DFT results

Within r2SCAN meta-GGA, monoclinic Y$_2$IrCu (space group P2$_1$/m) is found to have an unscreened plasma frequency of 3.54 eV, an rms electron group velocity at E$_F$ of 3.64 ×10⁵ m/s, an interconnect figure of merit ρλ of 15.6 ×10⁻¹⁶ Ω m², a ħω_p,min of 2.86 eV, a max. plasma freq. of 4.04 eV and a resistivity × MFP along the best axis of 12.3 ×10⁻¹⁶ Ω m².

Within r2SCAN meta-GGA, cubic ordered Ba$_{0.5}$Sr$_{0.5}$Pd$_2$ (space group F-43m) is found to have an unscreened plasma frequency of 2.41 eV, an rms electron group velocity at E$_F$ of 4.21 ×10⁵ m/s and an interconnect figure of merit ρλ of 41.2 ×10⁻¹⁶ Ω m².

tetragonal SrCoGa$_5$ (space group P4/mmm) was studied in r2SCAN meta-GGA, where its unscreened plasma frequency equals 4.49 eV, its rms electron group velocity at E$_F$ equals 6.48 ×10⁵ m/s, its interconnect figure of merit ρλ equals 16.7 ×10⁻¹⁶ Ω m², its ħω_p,min equals 3.52 eV, its max. plasma freq. equals 4.90 eV and its resistivity × MFP along the best axis equals 14.0 ×10⁻¹⁶ Ω m².

Within r2SCAN meta-GGA, monoclinic SrMnAl$_{11}$ (space group C2/m) is found to have an unscreened plasma frequency of 4.39 eV, an rms electron group velocity at E$_F$ of 5.89 ×10⁵ m/s, an interconnect figure of merit ρλ of 16.3 ×10⁻¹⁶ Ω m², a ħω_p,min of 2.74 eV, a max. plasma freq. of 5.06 eV and a resistivity × MFP along the best axis of 12.6 ×10⁻¹⁶ Ω m².

orthorhombic Zr$_3$Pd$_4$P$_3$ (space group Pnma) was studied in r2SCAN meta-GGA, where its unscreened plasma frequency equals 1.70 eV, its rms electron group velocity at E$_F$ equals 1.95 ×10⁵ m/s, its interconnect figure of merit ρλ equals 36.5 ×10⁻¹⁶ Ω m², its ħω_p,min equals 1.39 eV, its max. plasma freq. equals 1.91 eV and its resistivity × MFP along the best axis equals 27.4 ×10⁻¹⁶ Ω m².

Within r2SCAN meta-GGA, hexagonal LaVSi$_3$ (space group P6$_3$/mmc) is found to have an unscreened plasma frequency of 1.06 eV, an rms electron group velocity at E$_F$ of 2.53 ×10⁵ m/s, an interconnect figure of merit ρλ of 115 ×10⁻¹⁶ Ω m², a ħω_p,min of 0.90 eV, a max. plasma freq. of 1.13 eV and a resistivity × MFP along the best axis of 104 ×10⁻¹⁶ Ω m².

V3RuRh2 (space group Cmmm) was studied in r2SCAN meta-GGA, where its unscreened plasma frequency equals 3.64 eV, its rms electron group velocity at E$_F$ equals 2.81 ×10⁵ m/s, its interconnect figure of merit ρλ equals 11.9 ×10⁻¹⁶ Ω m², its ħω_p,min equals 3.09 eV, its max. plasma freq. equals 4.40 eV and its resistivity × MFP along the best axis equals 7.99 ×10⁻¹⁶ Ω m².

Within r2SCAN meta-GGA, Mg2Zn3Al (space group R-3m) is found to have an unscreened plasma frequency of 6.74 eV, an rms electron group velocity at E$_F$ of 9.49 ×10⁵ m/s, an interconnect figure of merit ρλ of 11.0 ×10⁻¹⁶ Ω m², a ħω_p,min of 6.63 eV, a max. plasma freq. of 6.79 eV and a resistivity × MFP along the best axis of 11.0 ×10⁻¹⁶ Ω m².